Simulation summary

HfZrO4 (hafnium zirconium oxide) in Pc, hydrogen–aluminum defect pair (H_{i}–Al_{Hf}), polar orthorhombic phase, Hf and Zr in alternate (001) planes, charge -1, spin 1/2, about C1 symmetry, nucleus: Al with 6 O at 1.88 to 2.04 Å, part of the defect, 3.96 Å from the atom with the most spin by hybrid DFT (HSE06) (remark: this charge is never the stable one; the isotropic part lacks core polarization) => principal ²⁷Al hyperfine coupling of smallest magnitude 0.00 MHz, aluminum-27 A-tensor principal value ranked second by magnitude 0.08 MHz, largest-magnitude principal value of the ²⁷Al hyperfine tensor 0.61 MHz
AlN (aluminum nitride), germanium–boron defect pair (GeAl–BAl), charge 0, spin 1/2, about C1 symmetry, nucleus: Al with 4 N at 1.88 to 1.90 Å, 6.12 Å from the atom with the most spin by hybrid DFT (HSE06) (remark: this charge is never the stable one; rough, as it's sensitive to the k-mesh; the isotropic part lacks core polarization) => principal ²⁷Al hyperfine coupling of smallest magnitude 36.5 MHz, aluminum-27 A-tensor principal value ranked second by magnitude 36.9 MHz, largest-magnitude principal value of the ²⁷Al hyperfine tensor 40.0 MHz
HfSiO4 in I41/amd, Al on Si's site next to P on Si's site, charge -1, spin 1/2, about C1 symmetry, nucleus: Al with 4 O at 1.72 to 1.73 Å, part of the defect, 3.75 Å from the atom with the most spin by hybrid DFT (HSE06) (remark: this charge is never the stable one; the isotropic part lacks core polarization) => principal ²⁷Al hyperfine coupling of smallest magnitude 0.31 MHz, aluminum-27 A-tensor principal value ranked second by magnitude -0.40 MHz, largest-magnitude principal value of the ²⁷Al hyperfine tensor -0.46 MHz
α-Al2O3 in R-3c, F on O's site next to F on O's site, charge -1, spin 1/2, about C1 symmetry, nucleus: Al with 5 O at 1.89 to 2.07 Å, 2.61 Å from the atom with the most spin by hybrid DFT (HSE06) (remark: this charge is never the stable one; the isotropic part lacks core polarization) => principal ²⁷Al hyperfine coupling of smallest magnitude 574 MHz, aluminum-27 A-tensor principal value ranked second by magnitude 574 MHz, largest-magnitude principal value of the ²⁷Al hyperfine tensor 632 MHz